* Br₂PPb₄Sb in P2/m, #10: r2SCAN meta-GGA calculated band gap 0.0 eV